First-principles data

1. amorphous Si$_3$N$_4$ film surface with NH$_2$ and NH site densities of 4.3 and 4.3 nm⁻², respectively, reaction RuO4 → RuO4* (in which the surface's Si-N bond parts) at a full inhibitor layer of hexafluoroacetylacetone (enol) (bound by Hhfac + NH2* → C5HO2F6* + NH3; 1.7 per nm²), less one molecule per cell,, 1.16 nm² periodic slab, gas held at 10 Pa: transition-state theory on r²SCAN+rVV10 (remark: not checked against measurements; a structure isn't fully relaxed; from a constrained structure, not a true saddle; its edge-sharing tetrahedra may be unusually reactive; one patch of a glass that a learned potential made; the slab has a lower form; with estimated vibrations) log10 of the prefactor of the reaction from the adsorbed state in s⁻¹ at 250 °C 12.3, log10[k(250 °C)/s⁻¹] for the adsorbed precursor state reacting -19.1
2. clean (111) surface of copper, reaction [C4H9S]* + Hf(NO3)4 → NO3* + [C4H9S]Hf(NO3)3 at a full inhibitor layer of butanethiol (bound by BuSH → C4H9S* + ½ H2; 6.1 per nm²), 1.48 nm² periodic slab, gas held at 10 Pa: transition-state theory on r²SCAN+rVV10 (remark: not checked against measurements; a surface atom is drawn up, over an unknown barrier; an inhibitor lifts off the surface, over an unknown barrier; from a constrained structure, not a true saddle; includes a rearrangement of the surface; the top may be a constrained point on the way into the layer; with estimated vibrations) log10 of the prefactor of the reaction from the adsorbed state in s⁻¹ at 250 °C 13.0, log10[k(250 °C)/s⁻¹] for the adsorbed precursor state reacting -16.5
3. amorphous HfO$_2$ surface with an OH density of 6.7 nm⁻², reaction O-H* + HfCp(NMe2)3 → O-Hf(C5H5)(NMe2)2* + HNMe2 (HfCp(NMe2)3 = (cyclopentadienyl)tris(dimethylamido)hafnium) at a full inhibitor layer of butanethiol (bound by BuSH + OH* → C4H9S* + H2O; 3.3 per nm²), 1.19 nm² periodic slab, gas held at 10 Pa: transition-state theory on r²SCAN+rVV10 (remark: not checked against measurements; one patch of a glass that a learned potential made; with estimated vibrations) log10 of the prefactor of the reaction from the adsorbed state in s⁻¹ at 250 °C 11.7, log10[k(250 °C)/s⁻¹] for the adsorbed precursor state reacting -2.8
4. amorphous TiO2 with 4.1 OH per nm², reaction C4H12NSi* + H2 → C4H13NSi + H* at a full inhibitor layer of bis(dimethylamino)dimethylsilane (bound by SiMe2(NMe2)2 + H* → SiC4H12N* + C2H7N; 2.0 per nm²), 1.46 nm² cell, gas at 10 Pa: transition-state theory on r²SCAN+rVV10 (remark: this method missed its lab check on layers' densities and losses; one patch of a glass that a learned potential made; the saddle covers only part of the step; with estimated vibrations) log10 of the prefactor of the reaction from the adsorbed state in s⁻¹ at 250 °C 10.6, log10[k(250 °C)/s⁻¹] for the adsorbed precursor state reacting -9.2
5. clean (110) surface of tungsten, reaction [C2H3O2]* + Hf(MeCp)2Me(OMe) → Me* + [C2H3O2]Hf(MeCp)2(OMe)* (Hf(MeCp)2Me(OMe) = methoxo(methyl)bis(methylcyclopentadienyl)hafnium) at a full inhibitor layer of acetic acid (bound by AcOH → C2H3O2* + ½ H2; 7.4 per nm²), 1.48 nm² periodic slab, gas held at 10 Pa: transition-state theory on r²SCAN+rVV10 (remark: not checked against measurements; from a constrained structure, not a true saddle; with estimated vibrations) log10 of the prefactor of the reaction from the adsorbed state in s⁻¹ at 250 °C 9.7, log10[k(250 °C)/s⁻¹] for the adsorbed precursor state reacting -58.7
6. amorphous SiO$_2$ surface with an OH density of 4.1 nm⁻², reaction O-H* + Ru(cymene)(chd) → O-Ru(chd)(cymene·H)* (Ru(cymene)(chd) = (1,3-cyclohexadiene)(p-cymene)ruthenium), 1.45 nm² periodic slab, gas held at 10 Pa: transition-state theory on r²SCAN+rVV10 (remark: this method missed its lab check on sticking probabilities; a lower path may exist; one patch of a glass that a learned potential made; the adsorbed and transition states count from slightly different forms of the surface; the reference surface relaxed to a lower form; the slab has a lower form; with estimated vibrations) log10 of the prefactor of the reaction from the adsorbed state in s⁻¹ at 250 °C 12.3, log10[k(250 °C)/s⁻¹] for the adsorbed precursor state reacting -1.2
7. clean (0001) surface of ruthenium, reaction [C6H15O3Si]* + Hf(NMe2)4 → NMe2* + [C6H15O3Si]Hf(NMe2)3* (Hf(NMe2)4 = tetrakis(dimethylamido)hafnium) at a full inhibitor layer of trimethoxy(propyl)silane (bound by Si(nPr)(OMe)3 → SiC6H15O3* + ½ H2; 1.9 per nm²), 1.57 nm² periodic slab, gas held at 10 Pa: transition-state theory on r²SCAN+rVV10 (remark: not checked against measurements; an unconfirmed saddle; with estimated vibrations) log10 of the prefactor of the reaction from the adsorbed state in s⁻¹ at 250 °C 8.6, log10[k(250 °C)/s⁻¹] for the adsorbed precursor state reacting -7.6
8. native oxide of molybdenum, modeled as amorphous MoO$_3$ with 4.1 OH per nm², reaction Hf(NO3)4 → Hf(NO3)3* + NO3*, 1.46 nm² periodic slab, gas held at 10 Pa: transition-state theory on r²SCAN+rVV10 (remark: this method missed its lab check on sticking probabilities; a higher saddle may lie on the way; an unconfirmed saddle; an upper limit; one patch of a glass that a learned potential made; with estimated vibrations) log10 of the prefactor of the reaction from the adsorbed state in s⁻¹ at 250 °C 14.1, log10[k(250 °C)/s⁻¹] for the adsorbed precursor state reacting 0.5
9. amorphous Al$_2$O$_3$ surface with an OH density of 7.2 nm⁻², reaction MoCl5 → MoCl4* + Cl* at a full inhibitor layer of acetic acid (bound by AcOH + OH* → C2H3O2* + H2O; 5.4 per nm²), less one molecule per cell,, 1.11 nm² periodic slab, gas held at 10 Pa: transition-state theory on r²SCAN+rVV10 (remark: not checked against measurements; a structure isn't fully relaxed; from a constrained structure, not a true saddle; one patch of a glass that a learned potential made; the reference layer relaxed to a lower form; the slab has a lower form; with estimated vibrations) log10 of the prefactor of the reaction from the adsorbed state in s⁻¹ at 400 °C 13.2, log10[k(400 °C)/s⁻¹] for the adsorbed precursor state reacting -7.5
10. amorphous WO$_3$, OH coverage 4.1 nm⁻² (native WOx model), reaction Hf(NEtMe)4 → Hf(NEtMe)3* + NEtMe* (Hf(NEtMe)4 = tetrakis(ethylmethylamido)hafnium), 1.46 nm² periodic slab, gas held at 10 Pa: transition-state theory on r²SCAN+rVV10 (remark: this method missed its lab check on sticking probabilities; from a constrained structure, not a true saddle; one patch of a glass that a learned potential made; with estimated vibrations) log10 of the prefactor of the reaction from the adsorbed state in s⁻¹ at 250 °C 13.1, log10[k(250 °C)/s⁻¹] for the adsorbed precursor state reacting 9.5
11. bare TiN(100) surface, reaction SiMe3(NEt2) → SiMe3* + NEt2* (SiMe3(NEt2) = (diethylamino)trimethylsilane), 1.16 nm² periodic slab, gas held at 10 Pa: transition-state theory on r²SCAN+rVV10 (remark: this method missed its lab check on sticking probabilities; with estimated vibrations) log10 of the prefactor of the reaction from the adsorbed state in s⁻¹ at 250 °C 12.2, log10[k(250 °C)/s⁻¹] for the adsorbed precursor state reacting -0.7
12. hydroxylated monoclinic ZrO$_2$($\bar{1}$11) facet bearing 4.5 bridging OH groups per square nanometer, reaction [C5H7O2]* + Ru(tmm)(CO)3 → [C5H7O2]Ru(tmm)(CO)2* + CO (Ru(tmm)(CO)3 = tricarbonyl(trimethylenemethane)ruthenium) at a full inhibitor layer of acetylacetone (enol) (bound by Hacac + OH* → C5H7O2* + H2O; 3.0 per nm²), 1.33 nm² periodic slab, gas held at 10 Pa: transition-state theory on r²SCAN+rVV10 (remark: not checked against measurements; from a constrained structure, not a true saddle; with estimated vibrations) log10 of the prefactor of the reaction from the adsorbed state in s⁻¹ at 250 °C 13.2, log10[k(250 °C)/s⁻¹] for the adsorbed precursor state reacting -34.7
13. Cu2O(100) with 5.6 bridging OH per nm² (a model of copper's native oxide), reaction O-[C4H12NSi]* + MoCl5 → O-MoCl4* + [C4H12NSi]Cl at a full inhibitor layer of bis(dimethylamino)dimethylsilane (bound by SiMe2(NMe2)2 + H* → SiC4H12N* + C2H7N; 1.4 per nm²), less one molecule per cell,, 1.43 nm² cell, gas at 10 Pa: transition-state theory on r²SCAN+rVV10 (remark: not checked against measurements; with estimated vibrations) log10 of the prefactor of the reaction from the adsorbed state in s⁻¹ at 400 °C 13.5, log10[k(400 °C)/s⁻¹] for the adsorbed precursor state reacting -6.6
14. clean C54-TiSi$_2$(001), reaction MoCl5 → MoCl5* (between the inhibitors) at a full inhibitor layer of butylphosphonic acid (bound by BuPO3H2 → PC4H10O3* + H*; 3.8 per nm²), 1.57 nm² periodic slab, gas held at 10 Pa: transition-state theory on r²SCAN+rVV10 (remark: not checked against measurements; each molecule is taken to wait as the bound ion; from a constrained structure, not a true saddle; the adsorbed precursor is ionized, so this holds only at about one per cell; the slab has a lower form; the top may be a constrained point on the way into the layer; with estimated vibrations) log10 of the prefactor of the reaction from the adsorbed state in s⁻¹ at 400 °C 12.2, log10[k(400 °C)/s⁻¹] for the adsorbed precursor state reacting 8.0
15. a-Si$_2$N$_2$O surface with 1.7 NH$_2$ nm⁻², 3.4 OH nm⁻² and 3.4 NH nm⁻², reaction O-H* + Ge2H6 → O-GeH3* + GeH4, 1.18 nm² periodic slab, gas held at 10 Pa: transition-state theory on r²SCAN+rVV10 (remark: this method missed its lab check on sticking probabilities; a lower path may exist; its edge-sharing tetrahedra may be unusually reactive; one patch of a glass that a learned potential made; the saddle may be that of another motion; the slab has a lower form; with estimated vibrations) log10 of the prefactor of the reaction from the adsorbed state in s⁻¹ at 250 °C 11.6, log10[k(250 °C)/s⁻¹] for the adsorbed precursor state reacting -5.0
16. amorphous Ta$_2$O$_5$ surface with an OH density of 4.7 nm⁻², reaction Hf(NO3)4 → Hf(NO3)3* + NO3* (with one of the surface's OH pulled off it and onto the Hf), 1.27 nm² periodic slab, gas held at 10 Pa: transition-state theory on r²SCAN+rVV10 (remark: this method missed its lab check on sticking probabilities; one patch of a glass that a learned potential made; the slab has a lower form; with estimated vibrations) log10 of the prefactor of the reaction from the adsorbed state in s⁻¹ at 250 °C 13.5, log10[k(250 °C)/s⁻¹] for the adsorbed precursor state reacting -0.4
17. Si0.5Ge0.5(100), with OH on each dimer's Si and H on its Ge, on alternate sides of the row, reaction Ge-H* + aniline → Ge-NHPh* + H2, 1.22 nm² periodic slab, gas held at 10 Pa: transition-state theory on r²SCAN+rVV10 (remark: this method missed its lab check on sticking probabilities; one random arrangement of the alloy; with estimated vibrations) log10 of the prefactor of the reaction from the adsorbed state in s⁻¹ at 250 °C 12.0, log10[k(250 °C)/s⁻¹] for the adsorbed precursor state reacting -4.3
18. Si(110) at 1 ML H coverage (one H on every top-layer Si), reaction Si-H* + SnCl4 → Si-SnCl3* + HCl, 1.25 nm² periodic slab, gas held at 10 Pa: transition-state theory on r²SCAN+rVV10 (remark: this method missed its lab check on sticking probabilities; with estimated vibrations) log10 of the prefactor of the reaction from the adsorbed state in s⁻¹ at 250 °C 12.1, log10[k(250 °C)/s⁻¹] for the adsorbed precursor state reacting -5.0